First-principles data

At the r2SCAN level, Ga4FeSr (space group Pmma, no. 51) shows a PDOS(EF) of strontium 4d orbitals per eV per atom of Sr of 0.22, a PDOS(EF) of iron 3d orbitals per eV per atom of Fe of 0.87, a PDOS(EF) of gallium 4s orbitals per eV per atom of Ga of 0.042 and a PDOS(EF) of gallium 4p orbitals per eV per atom of Ga of 0.21. At the r2SCAN level, Zn6Y2Sr (space group P6/mmm, no. 191) shows a PDOS(EF) of strontium 4d orbitals per eV per atom of Sr of 1.03, a PDOS(EF) of yttrium 4d orbitals per eV per atom of Y of 1.59 and a PDOS(EF) of zinc 3d orbitals per eV per atom of Zn of 0.011. At the r2SCAN level, GaZn4Pd3Sr2 (space group P-4m2, no. 115) shows a PDOS(EF) of strontium 4d orbitals per eV per atom of Sr of 0.48, a PDOS(EF) of palladium 4d orbitals per eV per atom of Pd of 0.18, a PDOS(EF) of zinc 3d orbitals per eV per atom of Zn of 0.010, a PDOS(EF) of gallium 4s orbitals per eV per atom of Ga of 0.053 and a PDOS(EF) of gallium 4p orbitals per eV per atom of Ga of 0.84. At the r2SCAN level, Au5Pd2Ca (space group Pbam, no. 55) shows a PDOS(EF) of calcium 3d orbitals per eV per atom of Ca of 0.16, a PDOS(EF) of palladium 4d orbitals per eV per atom of Pd of 0.17 and a PDOS(EF) of gold 5d orbitals per eV per atom of Au of 0.066. According to r2SCAN, Pd7Er3P4 (space group C2/m, no. 12) has a PDOS(EF) of erbium 5d orbitals per eV per atom of Er of 0.42, a PDOS(EF) of palladium 4d orbitals per eV per atom of Pd of 0.49 and a PDOS(EF) of phosphorus 3p orbitals per eV per atom of P of 0.61. At the r2SCAN level, InZrHf2 (space group P4/mmm, no. 123) shows a PDOS(EF) of hafnium 5d orbitals per eV per atom of Hf of 0.80, a PDOS(EF) of zirconium 4d orbitals per eV per atom of Zr of 0.90, a PDOS(EF) of indium 5s orbitals per eV per atom of In of 0.015 and a PDOS(EF) of indium 5p orbitals per eV per atom of In of 0.21. According to r2SCAN, SnIr5Hf2 (space group Pbam, no. 55) has a PDOS(EF) of hafnium 5d orbitals per eV per atom of Hf of 0.12, a PDOS(EF) of iridium 5d orbitals per eV per atom of Ir of 0.42, a PDOS(EF) of tin 5s orbitals per eV per atom of Sn of 0.014 and a PDOS(EF) of tin 5p orbitals per eV per atom of Sn of 0.098. At the r2SCAN level, Au4Mg5Ge (space group P4/mmm, no. 123) shows a PDOS(EF) of gold 5d orbitals per eV per atom of Au of 0.041, a PDOS(EF) of germanium 4s orbitals per eV per atom of Ge of 0.063 and a PDOS(EF) of germanium 4p orbitals per eV per atom of Ge of 0.51. According to r2SCAN, Al12Pt7Ba2 (space group P-6, no. 174) has a PDOS(EF) of barium 5d orbitals per eV per atom of Ba of 0.40, a PDOS(EF) of platinum 5d orbitals per eV per atom of Pt of 0.19 and a PDOS(EF) of aluminum 3p orbitals per eV per atom of Al of 0.37. At the r2SCAN+rVV10 level, Bi4Rh3Ba2 (space group Fmmm, no. 69) shows a PDOS(EF) of barium 5d orbitals per eV per atom of Ba of 0.25, a PDOS(EF) of rhodium 4d orbitals per eV per atom of Rh of 0.67, a PDOS(EF) of bismuth 6s orbitals per eV per atom of Bi of 0.017 and a PDOS(EF) of bismuth 6p orbitals per eV per atom of Bi of 0.40. At the r2SCAN level, Ir5Fe4V4 (space group I4/m, no. 87) shows a PDOS(EF) of vanadium 3d orbitals per eV per atom of V of 0.95, a PDOS(EF) of iron 3d orbitals per eV per atom of Fe of 0.79 and a PDOS(EF) of iridium 5d orbitals per eV per atom of Ir of 0.46. According to r2SCAN, AuSc2Ge2 (space group P4/mbm, no. 127) has a PDOS(EF) of scandium 3d orbitals per eV per atom of Sc of 0.77, a PDOS(EF) of gold 5d orbitals per eV per atom of Au of 0.12, a PDOS(EF) of germanium 4s orbitals per eV per atom of Ge of 0.016 and a PDOS(EF) of germanium 4p orbitals per eV per atom of Ge of 0.18. At the r2SCAN level, GaAg6MgBa2 (space group R-3m, no. 166) shows a PDOS(EF) of barium 5d orbitals per eV per atom of Ba of 0.95, a PDOS(EF) of silver 4d orbitals per eV per atom of Ag of 0.043, a PDOS(EF) of gallium 4s orbitals per eV per atom of Ga of 0.082 and a PDOS(EF) of gallium 4p orbitals per eV per atom of Ga of 0.51. At the r2SCAN level, AuAg2Ba2 (space group C2/m, no. 12) shows a PDOS(EF) of barium 5d orbitals per eV per atom of Ba of 0.88, a PDOS(EF) of silver 4d orbitals per eV per atom of Ag of 0.028 and a PDOS(EF) of gold 5d orbitals per eV per atom of Au of 0.045. According to r2SCAN+rVV10, InZnBa3 (space group Cmcm, no. 63) has a PDOS(EF) of barium 5d orbitals per eV per atom of Ba of 0.60, a PDOS(EF) of zinc 3d orbitals per eV per atom of Zn of 0.005, a PDOS(EF) of indium 5s orbitals per eV per atom of In of 0.020 and a PDOS(EF) of indium 5p orbitals per eV per atom of In of 0.71. At the r2SCAN level, Ti5Rh6Pd (space group Immm) shows a PDOS(EF) of titanium 3d orbitals per eV per atom of Ti of 0.81, a PDOS(EF) of rhodium 4d orbitals per eV per atom of Rh of 0.38 and a PDOS(EF) of palladium 4d orbitals per eV per atom of Pd of 0.29.